Calculated properties

| crystal | space group | theory | result |
|---|---|---|---|
| BaSrGe | P4/nmm | DFT (r2SCAN) | mean Bader charge on barium atoms 1.14 e; mean Bader charge on strontium atoms 1.22 e; mean Bader charge on germanium atoms -2.36 e |
| CrF3 | Fd-3m, No. 227 | r²SCAN+U | mean Bader charge on chromium atoms 2.10 e; mean Bader charge on fluorine atoms -0.70 e |
| CsBiNb2O7 | Pmc21, No. 26 | DFT (r2SCAN) | mean Bader charge on cesium atoms 0.90 e; mean Bader charge on bismuth atoms 1.99 e; mean Bader charge on niobium atoms 2.81 e; mean Bader charge on oxygen atoms -1.22 e |
| AlP3N3HBr4Cl6 | P-1 | r²SCAN+rVV10 | mean Bader charge on aluminum atoms 2.36 e; mean Bader charge on phosphorus atoms 3.37 e; mean Bader charge on nitrogen atoms -2.07 e; mean Bader charge on hydrogen atoms 0.51 e; mean Bader charge on bromine atoms -0.79 e; mean Bader charge on chlorine atoms -0.60 e |
| Y3TeSe2 | P-3m1 | r²SCAN+rVV10 | mean Bader charge on yttrium atoms 1.65 e; mean Bader charge on tellurium atoms -1.53 e; mean Bader charge on selenium atoms -1.72 e |
| C12H12N2O3S | P-1, No. 2 | r²SCAN+rVV10 | mean Bader charge on carbon atoms 0.17 e; mean Bader charge on hydrogen atoms 0.07 e; mean Bader charge on oxygen atoms -0.71 e; mean Bader charge on nitrogen atoms -0.44 e; mean Bader charge on sulfur atoms 0.11 e |
| Pt7Ag | Fm-3m | DFT (r2SCAN) | mean Bader charge on platinum atoms -0.05 e; mean Bader charge on silver atoms 0.35 e |
| Hf2Pd2Ga3 | C2/m, No. 12 | DFT (r2SCAN) | mean Bader charge on hafnium atoms 1.60 e; mean Bader charge on palladium atoms -0.98 e; mean Bader charge on gallium atoms -0.41 e |
| ScHf2Ir4Zn | R-3m, No. 166 | DFT (r2SCAN) | mean Bader charge on scandium atoms 1.65 e; mean Bader charge on hafnium atoms 1.83 e; mean Bader charge on iridium atoms -1.44 e; mean Bader charge on zinc atoms 0.46 e |
| Tl3Mn2VSe6 | C2/m, No. 12 | DFT (r2SCAN) | mean Bader charge on thallium atoms 0.55 e; mean Bader charge on manganese atoms 1.19 e; mean Bader charge on vanadium atoms 1.38 e; mean Bader charge on selenium atoms -0.90 e |
| Ag2VF8 | C2/m | r²SCAN+rVV10 | mean Bader charge on silver atoms 1.12 e; mean Bader charge on vanadium atoms 2.61 e; mean Bader charge on fluorine atoms -0.61 e |
| Ca2YbCu2O4Cl2 | I4/mmm, No. 139 | r²SCAN+U | mean Bader charge on calcium atoms 1.60 e; mean Bader charge on ytterbium atoms 1.95 e; mean Bader charge on copper atoms 0.90 e; mean Bader charge on oxygen atoms -1.32 e; mean Bader charge on chlorine atoms -0.82 e |
| SbSeBr | Pnma, No. 62 | r²SCAN+rVV10 | mean Bader charge on antimony atoms 1.14 e; mean Bader charge on selenium atoms -0.59 e; mean Bader charge on bromine atoms -0.55 e |
| LaCo2B2N | I4/mmm, No. 139 | DFT (r2SCAN) | mean Bader charge on lanthanum atoms 1.67 e; mean Bader charge on cobalt atoms -0.14 e; mean Bader charge on boron atoms 0.37 e; mean Bader charge on nitrogen atoms -2.14 e |
| Co3RhPd | Cmcm, No. 63 | DFT (r2SCAN) | mean Bader charge on cobalt atoms 0.22 e; mean Bader charge on rhodium atoms -0.35 e; mean Bader charge on palladium atoms -0.31 e |
| LaSe2F | Pm | r²SCAN+rVV10 | mean Bader charge on lanthanum atoms 2.02 e; mean Bader charge on selenium atoms -0.61 e; mean Bader charge on fluorine atoms -0.81 e |